Calculated properties

Crystal & Case & Functional & Energy of the next electron configuration found above the lowest at 0.3 Å separation [eV] & Energy of the next electron configuration found above the lowest at 0.35 Å separation [eV] & Energy of the next electron configuration found above the lowest at 0.5 Å separation [eV] & Energy of the next electron configuration found above the lowest at 0.7 Å separation [eV] & Energy of the next electron configuration found above the lowest at 0.8 Å separation [eV] & Energy of the next electron configuration found above the lowest at 1.3 Å separation [eV] \\
\hline
isolated neutral Cr–Zr diatomic system & best candidate found for the electronic ground state & scalar-relativistic r²SCAN & 0.80 & 0.91 & 0.32 & 0.64 & 0.81 & 0.84 \\